Simulation summary

| formula | symmetry | case | functional | r²SCAN ΔE_ads(F) [eV] |
|---|---|---|---|---|
| cubic Ag3AlO4 | P-43n, cubic | (100) slab, slab: large | r²SCAN | 0.58 |